compound; symmetry; case; functional; result
hexagonal InLiO2; P63/mmc; -; DFT-HSE06; CBM effective mass 0.34 mₑ
orthorhombic Pd2Pt6In; Imm2; (100) in-plane biaxial strain of +2.25%; DFT-HSE06; calculated band gap Eg 0.00 eV